| crystal | space group | case | method | remark | lowest charge state that is stable [e] |
|---|---|---|---|---|---|
| 2H-MoSe2 | P63/mmc | Sc on Mo's site | HSE06 hybrid DFT | a charge may not be stable; not checked against measurements | -3 |
| Al7BN8 | Cm | Re on the Al site (Re_Al), an ordered alloy, on the 4b site with 4 N neighbours at a mean 1.90 Å | DD-RSH-CAM | the carriers may be the host's own; a charge may not be stable | -3 |
| cubic Y2O3 | Ia-3 | Ni interstitial (Ni_i) | r²SCAN with HSE06 band edges | a lower state may be missing; a charge may not be stable; the carriers may be the host's own | -2 |
| paratellurite (TeO2) | - | Gd on the Te site (Gd_Te) | HSE06 hybrid DFT | not checked against measurements | -1 |
| ordered Mg0.5Zn0.5Se | P-4m2 | Rh on the Zn site (Rh_Zn), an ordered alloy | DD-RSH-CAM | - | -1 |
| wurtzite CdS | - | vanadium on the Cd site | r²SCAN+rVV10 with HSE06 band edges | this method missed its lab check | 0.00 |
| rutile MgF2 | - | Au interstitial (Au_i) | HSE06 hybrid DFT | a further charge may be stable; a lower state may be missing; this method missed its lab check | -1 |
| monoclinic As2Se3 | P2_1/c | Ca on the As site (Ca_As), on the 4e site with 3 Se neighbours at a mean 2.42 Å | DD-RSH-CAM | this method missed its lab check | -1 |
| MgZn3Se4 | P-43m | C on Mg's site, an ordered alloy | HSE06 hybrid DFT | a charge may not be stable | -2 |
| ordered Hf0.5Zr0.5O2 | P2_1 | Rh on the Zr site (Rh_Zr), an ordered alloy | DD-RSH-CAM | a further charge may be stable | -5 |
| CuAu-ordered GaAlAs2 | P-4m2 | P on Al's site, an ordered alloy | DD-RSH-CAM | a charge may not be stable | -1 |
| HfSiO4 | I4_1/amd | Ir on the Si site (Ir_Si) | HSE06 hybrid DFT | a further charge may be stable | -5 |
| GaAlSb2 | P-4m2 | Cl on Sb's site, an ordered alloy | r²SCAN+rVV10 with HSE06 band edges | a charge may not be stable; a further charge may be stable | -1 |
| c-BAs | - | Mn interstitial (Mn_i) | r²SCAN with HSE06 band edges | a lower state may be missing | -1 |
| ordered Ga0.75Al0.25P | P-43m | Zr on the Ga site (Zr_Ga), an ordered alloy | HSE06 hybrid DFT | a charge may not be stable; this method missed its lab check | -1 |
| ordered In0.25Al0.75As | P-43m | Ta on the Al site (Ta_Al), an ordered alloy | HSE06 hybrid DFT | a charge may not be stable | -1 |
| ordered AlSb0.75As0.25 | P-43m | P interstitial (P_i), an ordered alloy | DD-RSH-CAM | a lower state may be missing; a further charge may be stable; this method missed its lab check | -1 |
| ZnTe | F-43m | Nb on the Zn site (Nb_Zn) | r²SCAN+rVV10 with HSE06 band edges | a charge may not be stable | -1 |
| GaInZnO4 | R3m | Co interstitial (Co_i) | HSE06 hybrid DFT | a lower state may be missing; a further charge may be stable; this method missed its lab check | 0.00 |
| BiSbTe3 | P2/m | Pd on the Bi site (Pd_Bi), an ordered alloy | r²SCAN+rVV10 with HSE06 band edges | a charge may not be stable; a further charge may be stable; this method missed its lab check | -3 |
| rhombohedral Bi2Se3 | R-3m | Pd interstitial (Pd_i) | HSE06 hybrid DFT | a lower state may be missing; a further charge may be stable; this method missed its lab check | 0.00 |
| wurtzite BeO | P6_3mc | Se on the O site (Se_O) | HSE06 hybrid DFT | a further charge may be stable; the carriers may be the host's own | -2 |
| 1T-HfS2 | - | Ba on the Hf site (Ba_Hf) | HSE06 hybrid DFT | a lower state may be missing | -2 |
| ordered In0.5Al0.5P | P-4m2 | Cr on the In site (Cr_In) | HSE06 hybrid DFT | a charge may not be stable; this method missed its lab check | -2 |